Simulation summary

* single N_Si defect 4.4 Å beneath the Si-terminated t-WSi<sub>2</sub>(112) surface, N moves off-site on relaxation: rev-vdW-DF2 distance from N to the nearest W 2.29 Å